Simulation summary

Within DD-PBE0, O-site N in amorphous In-Zn mixed oxide ([In]:[Zn] = 1:2) (O site, host d(O–Zn) = 1.92, 1.99, 2.08 Å and d(O–In) = 2.10 Å, EF = E_CBM, μ = ½E(N₂) and ½E(O₂)) (remark: a learned potential made the glass; not checked against measurements, and a related check on crystals missed; one site in one model) is found to have an energy required to form the defect in charge state +1 of 4.96 eV and an energy required to form the defect in charge state -1 of 3.58 eV.
Within r2SCAN, a Ga atom (neighbours O at 1.83, 1.84 and 1.84 Å; H at 1.60 Å; nearest metal Zn at 2.94 Å; 1.6 Å from the defect) at an O vacancy holding one H (charge -1; as H on metal; the missing O was bonded to 1 Ga and 3 Zn; nearest metals Ga at 1.7 Å, Zn at 1.8 Å, Zn at 2.1 Å, Ga at 3.7 Å and In at 3.7 Å) in a-InGaZnO₄ at a low density of 4.75 g/cm³ (remark: such values missed their lab check; a learned potential made the glass; it may ionize in a larger cell; metals trap two of the electrons, and in HSE06 such forms are almost never as stable as charge +1) is found to have a ⁷¹Ga NMR quadrupolar coupling parameter C_Q of 15.3 MHz and a quadrupolar asymmetry parameter ηQ of 0.59.
Within scalar-relativistic r²SCAN, an isolated pair of neutral Tc and Pd atoms (lowest electronic state found) is found to have a HOMO eigenvalue at an interatomic distance of 0.7 Å of -3.64 eV, a HOMO eigenvalue at an interatomic distance of 0.8 Å of -3.45 eV, a HOMO eigenvalue at an interatomic distance of 0.9 Å of -4.13 eV, a HOMO eigenvalue at an interatomic distance of 1 Å of -4.26 eV, a HOMO eigenvalue at an interatomic distance of 1.1 Å of -3.57 eV and a HOMO eigenvalue at an interatomic distance of 1.2 Å of -3.65 eV.
the gas-phase reaction cyclo[C(CHCH2)CHCHCHCHCH] → cyclo[C(CCH)CHCHCHCHCH] + H2 was studied in optB88-vdW//PBE0-D3(BJ) (remark: not checked against measurements), where its enthalpy of reaction at 298 K equals 165.1 kJ mol⁻¹.
Within r²SCAN+rVV10, the band of the Si-O stretch of OH bonded to Hf and Si (mixed with the motion of the slab's own bonds; one mode per cell) at the reacting site after the step O-H* + Hf(NEtMe)4 → O-Hf(NEtMe)3* + HNEtMe on low-cristobalite SiO₂(101) (single-silanol coverage: 4.9 nm⁻²) (cell area 1.6 nm²) (remark: such values missed their lab check in r2SCAN+rVV10; the product may have lower forms) is found to have a harmonic normal-mode frequency of 876 cm^-1 and a harmonic frequency ω of the deuterated analog (D for H) of 874 cm^-1.
Within transition-state theory on PBEsol with r²SCAN+rVV10's prefactor, a single Cu adatom on Cu(100) with Ga in a quarter of its top layer (remark: not checked against measurements; the added element's arrangement is assumed; the prefactor is assumed, and may be tenfold off) is found to have a rate per path of the adatom exchange mechanism with a surface-layer atom at 25 °C of 1300 s⁻¹, a rate per path of the adatom exchange mechanism with a surface-layer atom at 100 °C of 100000 s⁻¹, a rate per path of the adatom exchange mechanism with a surface-layer atom at 250 °C of 1.5e+07 s⁻¹ and a rate per path of the adatom exchange mechanism with a surface-layer atom at 400 °C of 2.4e+08 s⁻¹.
Sb on C's site in C (space group Fd-3m) (net spin 0 μB at charge +1 and 1 μB at charge 0) was studied in DD-r²SCAN (remark: such values missed their lab check), where its lattice relaxation energy in charge state +1, starting from the relaxed structure of charge state 0 equals 0.25 eV, its Huang-Rhys parameter for charge state +1, from the relaxed geometry of charge state 0 equals 6.4, its ħΩ (charge +1, +1/0 configuration coordinate) equals 40 meV, its lattice relaxation energy in charge state 0, starting from the relaxed structure of charge state +1 equals 0.10 eV, its Huang-Rhys parameter for charge state 0, from the relaxed geometry of charge state +1 equals 3.2 and its ħΩ (charge 0, +1/0 configuration coordinate) equals 31 meV.
A suspended 1.23 nm diameter [101̄0]-oriented nanowire of TaN (space group P6̄m2) (one 56-atom Ta₂₈N₂₈ unit per period, alternative magnetic configuration with atomic moments totaling 0.24 μB, the largest 0.17 μB) was studied in r2SCAN (remark: magnetic here, unlike the bulk, perhaps spuriously), where its total energy per 56-atom cell referenced to the spin configuration whose moments reach 0.31 μB and add up to 1.87 μB equals 0.175 eV.
B on Ga's site next to B on Ga's site in wurtzite GaN (space group P63mc) (charge +1, spin 1/2, about C1 symmetry, nucleus: Ga with 4 N at 1.91 to 2.01 Å, 2.01 Å from the atom with the most spin) was studied in r²SCAN on HSE06 geometries (remark: the isotropic part lacks core polarization; in a test radical the isotropic part was over 25% off the all-electron value), where its isotropic hyperfine parameter a(⁶⁹Ga) equals -93.8 MHz and its ⁶⁹Ga anisotropic hyperfine parameter b (A∥ = a + 2b) equals -3.26 MHz.
gaseous AlMe2(iPr) (name: isopropyldimethylaluminium) was studied in PBE0-D3(BJ)//ωB97X-D3(BJ) (remark: not checked against measurements; the ion is at best metastable), where its EA (adiabatic) equals 0.12 eV and its vertical photodetachment energy of the anion equals 0.81 eV.
Within B3LYP-D4/C-PCM, the second transition state in the aqueous cleavage of the Si-C bond of SiF3-CH3 (a cluster model of a low-k organosilicate) by HF2⁻ (6 further explicit waters, etchant at 1 mol/L, associative path; at this point: Si-F forms and H transfer) is found to have a Si–C(leaving group) distance of 1.870 Å, an unsigned wavenumber of the imaginary mode of 109 cm^-1, a Si···F distance for the bond being formed of 2.441 Å and an angle between the forming bond and the leaving-group bond of 179 degrees.
the gas-phase reaction Sc(SH)3 → Sc(SH)2 + SH was studied in a collision-limit estimate on CCSD(T)//PBE0-D3(BJ) (remark: not checked against measurements), where its common logarithm of an upper bound on the high-pressure-limit rate constant in s⁻¹ at 200 °C equals -24.6, its common logarithm of an upper bound on the high-pressure-limit rate constant in s⁻¹ at 300 °C equals -17.2 and its common logarithm of an upper bound on the high-pressure-limit rate constant in s⁻¹ at 400 °C equals -12.0.
An In atom (neighbours O at 2.14, 2.19, 2.21, 2.25 and 2.34 Å; nearest metal Ga at 3.04 Å; 2.11 Å from the defect) at an O vacancy (charge +1; the missing O was bonded to 1 In and 2 Ga; nearest metals Ga at 1.7 Å, In at 2.1 Å, Ga at 2.4 Å, Ga at 2.7 Å and Ga at 3.5 Å) in In-Ga-O in the amorphous phase (In:Ga at. ratio 3:1) was studied in r2SCAN (remark: a learned potential made the glass; this form is never the stable one in HSE06), where its integrated s spin density within the atom's PAW sphere equals 0.041 electrons, its p spin population ρp inside the atom's PAW sphere equals 0.036 electrons and its local d spin magnetization in the PAW sphere equals 0.010 electrons.
Sn(NMe2)4 adsorbed on fluorinated monoclinic HfO2(-111), with 18.3 F per nm² (intact molecule, surface coverage 0.76 nm^-2) was studied in rev-vdW-DF2//r²SCAN+rVV10 (remark: not checked against measurements; the surface is metastable, as it has a lower form; a bond of the surface opens), where its E_ads (negative for stable adsorption) equals -2.38 eV.
Within transition-state theory with Eckart tunneling on ωB97M-V//ωB97X-D3(BJ), the gas-phase conversion of WO₂Cl₂ to WO₂(SiH₃)Cl via silylation by SiH₄ with release of HCl (remark: not checked against measurements) is found to have a log₁₀ of the second-order rate constant (cm³ molecule⁻¹ s⁻¹) in the infinite-pressure limit at 100 °C of -37.4, a log₁₀ of the second-order rate constant (cm³ molecule⁻¹ s⁻¹) in the infinite-pressure limit at 200 °C of -32.1, a log₁₀ of the second-order rate constant (cm³ molecule⁻¹ s⁻¹) in the infinite-pressure limit at 300 °C of -28.7 and a log₁₀ of the second-order rate constant (cm³ molecule⁻¹ s⁻¹) in the infinite-pressure limit at 400 °C of -26.2.
Within DD-PBE0 on HSE06 geometries, O on N's site next to a vacancy of N in beta-Si3N4 (space group P63/m) (charge -1, spin 1/2, on the N site with 3 Si at a mean 1.73 Å and the N site with 3 Si at a mean 1.74 Å, about Cs symmetry, nucleus: N with 3 Si at 1.72 to 1.74 Å, 3.77 Å from the atom with the most spin, mean of 2 alike) is found to have a ¹⁴N isotropic hyperfine coupling constant of 2.13 MHz, a ¹⁴N anisotropic hyperfine constant b (A∥ = a + 2b) of 0.56 MHz, a ¹⁴N NQCC of -2.34 MHz and a spin-up minus spin-down electron count in the atom's Voronoi cell of 0.016 electrons.
Co(0001) with adsorbed NH₃ was studied in detailed balance with unit sticking on rev-vdW-DF2 (remark: this method missed its lab check on binding energies), where its log10 of the rate constant for desorption in s⁻¹ at 200 °C equals 6.8, its log10 of the rate constant for desorption in s⁻¹ at 300 °C equals 8.2 and its log10 of the rate constant for desorption in s⁻¹ at 400 °C equals 9.2.
Within r2SCAN, LiNbO3 (space group R3c) (LiNbO3-type structure, in shear on (0001) along [2-1-10], other stresses relaxed) is found to have a stored elastic energy under 1.4% shear deformation of 0.4 meV/atom, a stored elastic energy under 3.5% shear deformation of 2.4 meV/atom, a stored elastic energy under 7% shear deformation of 9.7 meV/atom, a stored elastic energy under 10.5% shear deformation of 21.7 meV/atom, a stored elastic energy under 12.2% shear deformation of 29.1 meV/atom and a stored elastic energy under 14% shear deformation of 36.9 meV/atom.
Within r²SCAN-D4//ωB97X-D3(BJ), the ZrCl(OH) + Cl channel of gas-phase ZrCl₂(OH) dissociation (remark: not checked against measurements; a ground state's spin is unsure) is found to have a bond strength (BDE, 0 K) of 5.37 eV.
HF-assisted hydrolysis of the Si–O bond in the SiO₂ cluster model Si(OH)₂F-OSiH₃ in aqueous solution (microsolvated by 3 extra waters, 1 mol/L etchant, associative route) was studied in DLPNO-CCSD(T)/CBS//B3LYP-D4 plus ωB97M-V/SMD solvation (remark: this method missed its lab check), where its ΔG(separated reactants → reactant complex) at 25 °C equals 22.3 kJ mol⁻¹, its ΔG at 25 °C from the separated reactants to the first transition state (Si–O bond formation with hydrogen transfer) equals 76.5 kJ mol⁻¹, its relative Gibbs energy of intermediate 1 (adduct, 25 °C, separated reactants = 0) equals 72.9 kJ mol⁻¹, its G_rel of intermediate 2 (adduct, 25 °C, reference: reactants at infinite separation) equals 67.2 kJ mol⁻¹, its ΔG‡ for Si-O bond cleavage via TS3 measured from the separated reactants at 25 °C equals 67.7 kJ mol⁻¹ and its ΔGPC relative to isolated reactants (T = 25 °C) equals 39.5 kJ mol⁻¹.
Within HSE06 on r²SCAN+rVV10 geometries, 2L SnSe₂ with antiparallel AbC-AcB stacking order (stacking listed bottom to top, anions in uppercase, under an out-of-plane electric field D/ε0, positive pointing up, fixed atomic positions, step = top minus bottom vacuum potential, excluding the drop of the applied field itself) (remark: not checked against measurements) is found to have an electrostatic potential difference at -2 V/nm (above minus below, excluding the applied field's own drop) of -2091.7 mV, an electrostatic potential difference at 0 V/nm (above minus below, excluding the applied field's own drop) of 14.5 mV and an electrostatic potential difference at 2 V/nm (above minus below, excluding the applied field's own drop) of 2120.8 mV.
(ethylcyclopentadienyl)(pyrrolyl)ruthenium adsorbed on a full inhibitor layer of butanethiol (bound by BuSH → C4H9S* + ½ H2; 5.7 per nm²) on bare ruthenium(0001) (supercell area 1.57 nm², p_gas = 10 Pa) was studied in transition-state theory on r²SCAN+rVV10 (remark: not checked against measurements; with estimated vibrations), where its log10 θeq of the intact molecule at 250 °C, neglecting reactions equals -10.0.
Within PBEsol on HSE06 geometries, a N atom occupying an O lattice site in rutile GeO₂ (space group P4₂/mnm) (q = 0, S = 1/2, approximately C_2v symmetry) is found to have a total spin population on the Ge atoms of -0.02 electrons, a total spin population on the N atoms of 0.79 electrons and a total spin population on the O atoms of 0.23 electrons.
Within r²SCAN ΔSCF on r²SCAN+rVV10 geometries, a C atom (bonded to 2 H, O and C; one of 4 alike) of intact adsorbed Si(OEt)4 on bare alpha-Al₂O₃ (0001) (areal coverage of 0.73 per square nanometer) (remark: its lab check passed, but had no case like this) is found to have a C 1s core ionization energy (relative to the vacuum level of the surface with no adsorbate, calibrated using one experimental peak) of 292.12 eV.